Computed values

## HfO8Zr3 (P-4m2)
HSE06 hybrid DFT results
calculated band gap: 5.82 eV

## Cu3Se2 (R32), +1.2% biaxial strain in the (0001) plane
HSE12s results
calculated band gap: 0.00 eV

## CdPb2SnTe4 (Cccm), +1.6% uniaxial strain along [100], other dimensions held
HSE06 hybrid DFT results
calculated band gap: 0.00 eV

## corundum-type indium oxide, -4.5% uniaxial strain along [1-100], other dimensions held
DSH results
calculated band gap: 3.86 eV
experiment: unstrained In2O3 (corundum (α), R-3c): optical gap 3.7 eV

## Al2CdO6Sn (P-3m1), -1% biaxial strain in the (0001) plane
HSE06 hybrid DFT results
calculated band gap: 0.52 eV

## AgCuO3Sb (Pc), at 5 GPa
r²SCAN50+SOC results
calculated band gap: 5.55 eV

## Ba3Fe2PbO9 (P-3m1)
HSE06 hybrid DFT results
calculated band gap: 0.00 eV

## Co2IrMo4Rh (P4/mmm)
HSE06 hybrid DFT results
calculated band gap: 0.00 eV